First-principles data

GaN(0001) surface with spectator H adatoms away from the reaction site, reaction GaH(g) + NH2* → NH(GaH2)* (insertion in a surface bond) at a surface Ga atom, fractional H surface coverage 0.75, Ga-H at a neighbouring site, slab supercell with 1.05 nm² surface area per side by HSE06-D3(BJ)//r²SCAN+rVV10 (remark: not checked against measurements; the surface rearranged as it relaxed) → adsorption energy before reaction (negative if bound) -3.11 eV, reaction energy (from the separated reactants to the product) -2.17 eV
clean Ge-terminated Si(001)-(2×1) (three Ge layers), reaction BH3(g) → BH2* + H* (dissociative adsorption) at the two atoms of one dimer (bare Ge and bare Ge), 2.36 nm² supercell by RPBE//r²SCAN+rVV10 (remark: not checked against measurements) → adsorption energy before reaction (negative if bound) -0.84 eV, reaction energy (from the separated reactants to the product) -0.78 eV
otherwise chlorine-terminated Si(001) 2x1 surface, reaction SiH2Cl2(g) → SiHCl2* + H* (dissociative adsorption) at the two atoms of one dimer (bare Si and bare Si), 2.36 nm² supercell by HSE06-D3(BJ)//r²SCAN+rVV10 with a CCSD(T) cluster correction (remark: not checked against measurements) → adsorption energy before reaction (negative if bound) -0.67 eV, reaction energy (from the separated reactants to the product) -2.32 eV
otherwise H-covered Si(001)-2×1, with one C atom in the nearest like top site that isn't bonded to the site, reaction B2H6(g) → BH3* + BH3(g) (dissociative adsorption) at the two atoms of one dimer (bare Si and bare Si), 2.36 nm² cell by r²SCAN+rVV10 (remark: not checked against measurements) → adsorption energy before reaction (negative if bound) -0.26 eV, reaction energy (from the separated reactants to the separated products) -0.17 eV
pristine β-Si₃N₄(0001), etch step *Si + *NH2 + HCl(g) → *Si-Cl + NH3(g) (HCl turning NH2 into NH3; once the site has reacted with 2 HCl), cell area 1.50 nm² by rev-vdW-DF2//r²SCAN+rVV10 (remark: not checked against measurements; the surface is metastable, as it has a lower form) → adsorption energy before reaction (negative if bound) -0.67 eV, reaction energy (from the separated reactants to the separated products) -0.18 eV, reaction energy (from the separated reactants to the adsorbed products, before desorption) -2.10 eV, desorption energy of the gaseous product 1.92 eV
amorphous SiO2 with 4.1 OH per nm², reaction O-H* + SiHCl3 → O-SiHCl2* + HCl (first ligand exchange), 1.45 nm² cell by RPBE//r²SCAN+rVV10 (remark: not checked against measurements; one patch of a glass that a learned potential made) → adsorption energy before reaction (negative if bound) 0.32 eV, reaction energy (from the separated reactants to the separated products) 0.03 eV, reaction energy (from the separated reactants to the separated products, at the best site found) -0.04 eV, reaction energy (from the separated reactants to the adsorbed products, before desorption) 0.08 eV, desorption energy of the gaseous product -0.05 eV
hydroxylated β-Ga2O3(010), with 5.8 terminal OH and 5.8 bridging OH per nm², etch step *Ga + *OH + HF(g) → *Ga-F + H2O(g) (HF turning OH into H2O), cell area 1.37 nm² by HSE06-D3(BJ)//r²SCAN+rVV10 (remark: not checked against measurements) → adsorption energy before reaction (negative if bound) -0.78 eV, reaction energy (from the separated reactants to the separated products) 0.01 eV, reaction energy (from the separated reactants to the separated products, at the best site found) -0.38 eV, reaction energy (from the separated reactants to the adsorbed products, before desorption) -1.03 eV
Ru(0001) surface, no adsorbates or surface termination groups, reaction AlMe3 → AlMe2* + Me* (dissociative adsorption), 1.01 nm² supercell by rev-vdW-DF2//r²SCAN+rVV10 (remark: not checked against measurements) → adsorption energy before reaction (negative if bound) -1.81 eV, reaction energy (from the separated reactants to the product) -2.21 eV
bare InAs(111)B-(2×2), reaction H2S(g) → SH* + H* (dissociative adsorption) at two atoms of one trimer (bare As and bare As), 1.92 nm² supercell by r²SCAN+rVV10 (remark: not checked against measurements) → adsorption energy before reaction (negative if bound) -0.24 eV
anatase TiO₂ (101) surface without adsorbates, etch step Br2(g) → Br (on 1 O) + Br (on 1 Ti) (Br2 breaking its Br-Br bond), cell area 1.16 nm² by rev-vdW-DF2//r²SCAN+rVV10 (remark: not checked against measurements) → adsorption energy before reaction (negative if bound) -0.45 eV, reaction energy (from the separated reactants to the product) 0.35 eV
amorphous HfO₂ at zero adsorbate coverage, ligand transfer O* + Hacnac → O-H* + acnac* (acnac = 4-iminopent-2-en-2-olate), which hands acnac to a top Hf atom (originally bonded to 5 O), 1.19 nm² supercell by r²SCAN+rVV10 (remark: not checked against measurements; one patch of a glass that a learned potential made) → adsorption energy before reaction (negative if bound) -2.52 eV, reaction energy (from the separated reactants to the product) -2.10 eV, reaction energy (from the separated reactants to the product, in the surface's lowest form found) -3.05 eV
clean Si0.75Ge0.25(001)-2×1, strained to the lattice of Si (−1.0%), reaction BH3(g) → BH2* + H* (dissociative adsorption) at the two atoms of one dimer (bare Si and bare Si), 2.36 nm² cell by HSE06-D3(BJ)//r²SCAN+rVV10 (remark: not checked against measurements; one random arrangement of the alloy) → adsorption energy before reaction (negative if bound) -2.11 eV, reaction energy (from the separated reactants to the product) -2.02 eV